DFT results

compound & space group & case & theory & largest long-lived d-shell local moment in the paramagnetic state [μB] & max. instantaneous d moment [μB] & QP mass enhancement \\
\hline
Ta6Fe7 & R-3m & (10-11) surface, 4.1 Å film & PBEsol+DMFT & 1.943 & 2.441 & 3.279 \\